Computed values

Formula & Symmetry & System & Theory & Result \\
\hline
SnGe3Se4 & Pm & +2% [100] uniaxial strain & LDA & E_strained − E_unstrained 0.764 meV per atom; uniaxial stress (tension positive) 0.515 GPa \\
SnGeO4 & Cmmm & +2.25% shear deformation between [100] and [001] & RPBE & E_strained − E_unstrained 2.339 meV per atom; τ_shear 2.916 GPa \\
Mg3SeTe2 & Imm2 & +3% uniaxial strain along [100] & GGA-PBEsol & E_strained − E_unstrained 2.903 meV per atom; uniaxial stress (tension positive) 1.000 GPa \\
GaAlO3 & Cm & ε_biax = +2% in the (001) plane, all other strains zero & PET-OMAD-S+D3(BJ) (machine-learned potential) & E_strained − E_unstrained 9.997 meV per atom; direction-averaged in-plane stress σ_ip (positive for tension) 7.789 GPa \\